Calculated properties

BEEF-vdW predicts that a tetragonal KAuC2(110) slab (P4/mmm) (9.0 Å film) has a VBM depth below vacuum of 5.12 eV.
HISS predicts that an orthorhombic Au2Ag6Sb(010) slab (Immm) (4.3 Å film) has a computed band-gap energy of 0.00 eV.
r2SCAN gives the neutral point defect V_K (site 1 of 2) in trigonal K3HfTa2O9 (P-3m1) (45-atom cell) an avg. 1NN radial relaxation around the defect (+ outward, − inward) of 0.037 angstrom and a maximum host-atom displacement of 0.044 angstrom.
HSE06 predicts that Pb substituting for Sb (next to 1 Co, 1 Rh and 2 Sb) in RhCo3Sb12 (R-3) (1 in 24) has a computed largest energy gap near the Fermi level of 0.382 eV and a computed highest occupied to lowest unoccupied eigenvalue gap of 0.000 eV.
r2SCAN gives Al substituting for Pt in Fe6CoPt (I4/mmm) (1 in 4) a density of states N(E) averaged over approximately E_F ± 0.4 eV of 0.430 states/eV per atom, a spin polarisation in the vicinity of the Fermi level of -38.53 %, a total spin moment m_s of the cell of 74.76 Bohr magnetons and a largest atomic spin magnetic moment of 2.926 Bohr magnetons.
r2SCAN gives tetragonal Sc2CrO6 (I-42m) a median optical transition energy E_med of 5.858 eV.
PBEsol gives monoclinic Cs4Pb4I7Cl5 (Pm) a mixing energy relative to CsPbI3 and CsPbCl3 in the Pnma structure of 27.13 meV/atom.
BEEF-vdW gives monoclinic Na2ZnTiSSe3 (Cm) (remark: doubtful) an average electron effective mass of 0.80 m_e.
MACE-MPA-0 (machine-learned potential) gives W4NiIr5Co6 (P1) (close pair) a pair interaction energy E_int (negative values indicate attraction) of 0.081 eV.
PBEsol predicts that the point defect N_O (2-fold site) in orthorhombic BiO2 (Pnna) (1 in 32) has a total spin moment m_s of the cell of 1 Bohr magnetons and a largest atomic spin magnetic moment of 0.722 Bohr magnetons.
optB86b-vdW gives orthorhombic Ni2Pd4Ge3 (Amm2) a computed band-gap energy of 0.00 eV.
PBEsol predicts that Ba substituting for Sr in SrPd4Ag (F-43m) (1 in 4) has a density of states N(E) averaged over approximately E_F ± 0.4 eV of 0.622 states/eV per atom.
SOGGA gives orthorhombic IrPTe (Pmn2_1) (remark: doubtful) a static dielectric constant κ of 23.4.
r2SCAN+rVV10 predicts that the (10-10) surface of Rh2Co (P-3m1) (9.1 Å film) has a surface energy γ of 2.80 J/m^2.
r2SCAN predicts that an orthorhombic HgZnTe2(010) slab (Pna2_1) (8.9 Å film) has a computed band-gap energy of 1.71 eV.
MACE-MPA-0 (machine-learned potential) predicts that hexagonal VIr3 (P6_3/mmc) has a single-crystal elastic constant C44 of 148.3 GPa, a polycrystalline Poisson's ratio ν (Hill average) of 0.274, a longitudinal wave velocity of the polycrystalline aggregate of 5.640 km s⁻¹, a polycrystalline transverse sound velocity of 3.146 km s⁻¹ and a Debye temperature Θ_D from the average sound velocity of 432.3 K.
PBEsol predicts that orthorhombic Ba2HgIn (Immm) has a Debye temperature Θ_D from the average sound velocity of 153.1 K.
HISS predicts that the (101) surface of RhCo (P4/mmm) (10.5 Å film) has a computed band-gap energy of 0.00 eV.
r2SCAN+D4 predicts that the neutral point defect Sb_i in hexagonal Al3AsSb2 (P6_3mc) (48-atom cell, from the pure elements) (remark: doubtful: it includes the strain energy of another functional's geometry) has an E_f of 3.42 eV.
PBEsol predicts that F substituting for C in AgBC4N4 (P-43m) (1 in 12) has a total spin moment m_s of the cell of 1 Bohr magnetons and a largest atomic spin magnetic moment of 0.804 Bohr magnetons.
HSE06 gives a neutral Sb vacancy in Ga4PAs2Sb (P-4m2) (32-atom cell) a computed highest occupied to lowest unoccupied eigenvalue gap of 0.000 eV.
PBEsol predicts that the point defect Al_Pt in rhombohedral MgPt2Zn2Ga2 (R-3m) (1 in 8) has a density of states N(E) averaged over approximately E_F ± 0.4 eV of 0.291 states/eV per atom.
MS0 predicts that the point defect Mo_Nb (3-fold site) in rhombohedral HfNb2WC3 (R3m) (1 in 14) (remark: doubtful: it includes the strain energy of another functional's geometry) has a substitution energy of 0.46 eV.
PBEsol gives the point defect Au_Ni in orthorhombic Zr3CoNiSi3 (Amm2) (1 in 6) a substitution energy of 0.91 eV.